{"compound": "ordered Mg0.75Cd0.25O", "space_group": "Pm-3m, #221", "method": "DFT (PBEsol)", "ΔEf [eV/atom]": -2.26}